DFT (r2SCAN) gives NdZr3Ta2 (space group Cmcm) a volume of 23.1 Å³/atom.
DFT (r2SCAN) gives hexagonal Ti$_2$NiAl$_3$ (space group P6$_3$/mmc, hexagonal) a volume of 14.8 Å³/atom.
r2SCAN+rVV10 gives monoclinic Ru$_3$S$_5$F$_2$ (space group P2$_1$, monoclinic) a volume of 14.6 Å³/atom.
r2SCAN+rVV10 predicts that monoclinic Mg$_2$Ti(CN$_2$)N$_2$ (space group C2/c, monoclinic) has a volume of 10.0 Å³/atom.
r2SCAN+rVV10 predicts that orthorhombic YAu$_4$P$_2$F (space group Pmmn, orthorhombic) has a volume of 20.9 Å³/atom.
r2SCAN+U gives ZnNiBO4 (space group Pnma) a volume of 9.0 Å³/atom.
r2SCAN+rVV10 predicts that TaNbSb2 (space group C2/m) has a volume of 21.4 Å³/atom.
DFT (r2SCAN) predicts that monoclinic Sr$_2$Ga$_2$Te$_5$ (space group Cc, monoclinic) has a volume of 35.1 Å³/atom.